Simulation summary

crystal, case, theory, remark, result
missing O atom near the interface of amorphous La₂O₃ with amorphous SiO₂, "5.9 Å into the amorphous SiO2 from interface 1, total charge +1, reaction: Si-H-Si → Si-Si + H on a nearby anion", HISS, one path at one site in one model; not checked against measurements, forward barrier 2.57 eV
oxidation of the Ge–Si bond in Ge(SiH₃)₃-SiH₃ (a cluster model of SiGe) by aqueous H₂O₂ in the presence of NH₃, "3 extra explicit H2O, preassociated etchant at 1 mol/L, multistep oxidation", ωB97M-V/SMD//B3LYP-D4, this method missed its lab check, Gibbs energy of the product complex relative to the separated reactants (25 °C) -369.5 kJ/mol